DFT results

## ordered Sn0.5Ge0.5Se2 [#164], ε_[0001] = +1.2%, uniaxial
r²SCAN+D3(BJ) results
average volume per atom: 24.8 A^3/atom

## HfPtTe4 [#10]
rev-vdW-DF2 results
DOS near EF (about ±0.2 eV): 0.351 states/eV per atom

## YFe3GaBi [#187]
SevenNet-l3i5 (machine-learned potential) results
remark: not the ground state; without LO-TO splitting
top zone-centre optical mode: 280 1/cm

## Sc2LuAlO6 [#187]
DFT (PBEsol) results
enthalpy of formation: -3.32 eV per atom

## Li5HfP3 [#15]
PET-OMat-S (machine-learned potential) results
average volume per atom: 17.6 A^3/atom

## rhombohedral BiFeO3, under 5 GPa
DFT (PBEsol) results
remark: without LO-TO splitting
top zone-centre optical mode: 586 1/cm
experiment: BiFeO3 (R3c) at ambient pressure: highest zone-centre phonon = 598.84 cm⁻¹ (E mode, highest Raman-active mode)

## Sb2SSeI2 [P21/m], -2.4% uniaxial strain along [001]
PBE+D3(BJ) results
longest S–neighbour distance in the first coordination sphere: 2.688 Å
mean transverse strain ε_trans: 0.618 %

## NaCl-type TlI, +0.5% biaxial strain parallel to (001)
HSE06@PBE results
theoretical band gap: 2.75 eV
experiment: unstrained TlI (Cmcm): band gap = 2.8 eV

## GeGa2Sb2Te7 [P3m1]
DFT-LDA results
theoretical band gap: 0.00 eV

## MnS [#36]
DFT (PBE) results
net spin moment: 0.00 μB per atom

## GeSi2O6 [#5], ε_[001] = +2.4%, uniaxial
GW (G0W0@PBE) results
theoretical band gap: 7.81 eV

## siderite (FeCO3) [R-3c], +0.8% biaxial strain in the (0001) plane
DFT (PBEsol) results
relative change in the (0001) interplanar spacing: -0.986 %

## paraelectric LiNbO3
DFT (PBE) results
remark: doubtful: it includes the strain energy of another functional's geometry
enthalpy of formation: -2.51 eV per atom
experiment: LiNbO3 (R3c): formation enthalpy = -1338 kJ/mol, or -2.774 eV/atom

## Cu2InGaO4 [P2/m]
DFT-LDA results
G_VRH: 50.33 GPa
VRH-averaged elastic modulus E: 136.9 GPa
VRH Poisson's ratio: 0.360
longitudinal sound speed in the polycrystalline material: 5.924 km s⁻¹
aggregate shear-wave velocity VS: 2.772 km s⁻¹

## face-centered cubic Ta
DFT-LDA results
DOS near EF (about ±0.2 eV): 1.164 states/eV per atom
average electron speed at the Fermi level: 6.057 10⁵ m/s

## Al2NP [#187]
rev-vdW-DF2 results
a: 3.659 Å
c: 5.731 Å
crystallographic density Dx: 2.472 g/cm3
avg. NN distance rNN: 2.113 Å